a nonpolar o-phase (Pbcn) HfO2 (001) film with 8 layers of metal ions and vacuum on both sides (indexed with a = 4.9 Å, b = 5.7 Å, c = 5.2 Å, no adsorbates) was studied in HSE06 on r²SCAN+rVV10 geometries (remark: not checked against measurements; the k-mesh can miss a band edge), where its bulk-referenced electron affinity (average of the two surfaces) equals 1.92 eV.